Calculated properties

- Ti vacancy in amorphous TiB2, mean value over the sites sampled: PBEsol on r2SCAN geometries (remark: not checked against measurements; a learned potential made the glass; sites were chosen for an easy hop of the host's atom) vacancy migration energy by exchange with an adjacent Ti atom 1.74 eV